Calculated properties

Ho4OsZn3 (Im-3m, #229)
functional: r2SCAN
energy of formation: -0.38 eV/atom

stibnite antimony trisulfide (Pnma, #62)
functional: r2SCAN+D4
energy of formation: -0.32 eV/atom
experiment: formation enthalpy = -36 kcal/mol (298 K)

Ag5Fe3Al2Se10 (Pm, #6)
functional: r2SCAN
energy of formation: -0.47 eV/atom

YRe4B4 (P42/n)
functional: PBE
energy of formation: -0.37 eV/atom

TlAg2SiTe4 (I-42m, #121)
functional: r2SCAN
energy of formation: -0.15 eV/atom

Mn6ZnGaC2 (Fm-3m, #225)
functional: r2SCAN
energy of formation: -0.15 eV/atom

CsAlTeSe (Immm, #71)
functional: r2SCAN
energy of formation: -1.20 eV/atom

β-zirconium nitride chloride
functional: HSE06
energy of formation: -2.00 eV/atom

NiMn2O4 (Imma)
functional: PBE
energy of formation: -1.37 eV/atom

K2CuF5 (P4/mmm, #123)
functional: r2SCAN
energy of formation: -2.45 eV/atom

LiHB2O4 (P1, #1)
functional: r2SCAN0
energy of formation: -2.31 eV/atom

TbOF (R-3m)
functional: r2SCAN
energy of formation: -4.24 eV/atom

cubic perovskite LaCuO3
functional: HSE06
energy of formation: -1.98 eV/atom

K2AgAuS2 (C2/c, #15)
functional: PBEsol
energy of formation: -0.62 eV/atom

CsTlPb2F6 (Pmc21, #26)
functional: r2SCAN+rVV10
energy of formation: -2.50 eV/atom

K4CdBi2 (R-3m, #166)
functional: r2SCAN+rVV10
energy of formation: -0.46 eV/atom

EuMoO3N (Cc)
functional: r2SCAN
energy of formation: -2.18 eV/atom

GdTe2 (gadolinium ditelluride) (Pbcm, #57)
functional: r2SCAN
energy of formation: -1.35 eV/atom

TlNbS3 (P63mc, #186)
functional: r2SCAN
energy of formation: -0.85 eV/atom

LiMnF4 (C2/m)
functional: r2SCAN+rVV10
energy of formation: -3.00 eV/atom

YCu3Ga4O12 (Im-3, #204)
functional: r2SCAN
energy of formation: -1.75 eV/atom

PtRuSiS3 (P21, #4)
functional: r2SCAN
energy of formation: -0.62 eV/atom

Cs4CrAgAs2 (Imm2, #44)
functional: r2SCAN
energy of formation: -0.38 eV/atom

AgAu2Sn2 (P-3m1, #164), spin-paired calculation
functional: r2SCAN
energy of formation: -0.06 eV/atom